First-principles data

Crystal & Case & Method & Remark & min E$_{seg}$ vs. substitutional solute in bulk RuAl (E$_{seg}$ < 0: segregation favored) [eV] \\
\hline
RuAl (CsCl prototype), Σ3 (112)[1$\bar{1}$0] symmetric tilt grain boundary, Co on Al site & Γ = 1/0.87 atoms/nm² & DFT-r2SCAN & not checked against measurements; the host has moments that may be an artifact & -0.18 \\